compound & case & method & Hirshfeld charge of the central C atom [e] & Hirshfeld fragment charge per coordinated methyl group [e] & Hirshfeld spin population on the central C atom & sum of Hirshfeld atomic spin populations within each CH3 ligand \\
\hline
gaseous CMe2⁺ & doublet, cation of: dimethylcarbon & ωB97X-D3(BJ) & 0.27 & 0.37 & 0.71 & 0.14 \\